Simulation summary

1. Sb in Cmmm: PET-OMat-S (machine-learned potential) ΔE relative to Pm-3m 0.50 meV/atom
2. Ru2Co2NiSi10 in R3m, uniaxial strain ∥ [0001]: -0.75%: PBE cell parameter a 3.816 Å, c 49.17 Å, ρ 5.300 g/cm3, ⟨dNN⟩ 2.346 Å, shortest Ni nearest-neighbour distance 2.338 Å, first-shell Ni bond distance (max.) 2.361 Å